Crystal; Symmetry; Method; Remark; Maximum zone-center phonon frequency (no LO-TO splitting) [cm^-1]
Al2Zn2O5; Ima2, No. 46; DFT-PBEsol; without LO-TO splitting; 797